DFT results

Y2Mg2Ag (space group I4/mmm)
functional: r2SCAN
nearest-neighbour Mg–Mg distance: 3.06 Å
distance between the nearest yttrium and silver atoms: 3.11 Å

CsErZnTe$_{3}$ (space group Cmcm, No. 63)
functional: HSE06
remark: 4f levels left out
calculated E$_{g}$: 2.08 eV
observed: band gap = 2.12 eV (approximate value)

Mn$_{3}$Co$_{2}$ (space group R$\bar{3}$m, No. 166)
functional: r2SCAN
ω$_{p}$: 2.61 eV
r.m.s. Fermi speed: 2.07 ×10⁵ m/s
product of resistivity and mean free path: 16.9 ×10⁻¹⁶ Ω m²
minimum unscreened plasma frequency: 2.24 eV
largest principal plasma frequency: 2.78 eV
resistivity–mean free path product along the best axis: 15.6 ×10⁻¹⁶ Ω m²

Sc$_{3}$MgRu$_{4}$ (space group R$\bar{3}$m, No. 166)
functional: r2SCAN
average QTAIM charge of Sc: 1.47 e
average QTAIM charge of Mg: 1.57 e
average QTAIM charge of Ru: -1.50 e

Sc$_{2}$Fe$_{3}$Si$_{5}$ (space group P4/mnc, No. 128)
functional: r2SCAN
formation energy: -0.55 eV atom⁻¹

CrNi$_{6}$Ga (space group P4/mmm, No. 123)
functional: r2SCAN
ε$_{2}$^inter(3 eV): 13
ε$_{2}$^inter(5 eV): 5.6

Cs$_{2}$Zn$_{3}$ScF$_{12}$ (space group R$\bar{3}$m, No. 166)
functional: r2SCAN
cell volume per atom: 15.9 Å³/atom

NiCrO(PO$_{4}$) (space group C2/c, No. 15)
functional: HSE06
maximum absolute local magnetic moment on Cr (atomic-sphere integration): 2.46 μ_B
maximum absolute local magnetic moment on Ni (atomic-sphere integration): 1.70 μ_B